Calculated properties

r2SCAN run on amorphous Ga-Zn oxide (Ga:Zn = 2:1), Ga atom (bonded to 4 O; 2.39 Å from the defect) at an O vacancy holding one H (charge -1; as H on metal; the missing O was bonded to 3 Ga; nearest metals Ga at 1.8 Å, Ga at 2.4 Å, Ga at 2.5 Å, Ga at 2.6 Å and Zn at 3.0 Å) (remark: not checked against measurements; a learned potential made the glass; metals trap two of the electrons, and in HSE06 such forms are almost never as stable as charge +1; without the cell's charged background, about 0.2 eV higher per unit of positive charge; with the core hole its sign may differ) finished: initial-state chemical shift of the Ga 1s binding energy from its mean in the defect-free film = -0.58 eV, Ga 1s BE shift (initial state only, same atom, defective minus pristine) = -0.23 eV
HSE06 (partly with r²SCAN force constants) + T-matrix and Boltzmann transport run on 3C-carborundum [F4̄3m], C-site Pt (Pt_C), charge state q = 0 (remark: the same calculation in r2SCAN missed its lab check; from a small supercell, whose images affect the defect strongly) finished: lattice thermal conductivity (LTC) with 1 × 10^17 defects/cm^3 at T = 300 K = 536 W/m-K, lattice thermal conductivity at 300 K for a defect concentration of 1 × 10¹⁸ cm⁻³ = 504 W/m-K, κ_lat(300 K) at a defect concentration of 1×10¹⁹ cm⁻³ = 373 W/m-K, 300 K lattice thermal conductivity at a defect density of 1E20 cm-3 = 149 W/m-K
ωB97M(2) with measured sublimation enthalpies run on reaction MoH2(EtCp)2(g) + 2 NH3(g) → Mo(s) + 6 C2H4(g) + 2 HCN(g) (remark: the same calculation in ωB97M-V missed its lab check) finished: Δ_rH(298 K) = 5.88 eV
RPBE//rev-vdW-DF2 run on reaction Ir(acac)3* + H* → Ir(acac)2* + Hacac* on Ir(211), Hacac: acetylacetone (enol), acac: acetylacetonate (remark: the path may rise further; only an estimate, as no saddle converged) finished: E_a relative to separately adsorbed reactants = 2.52 eV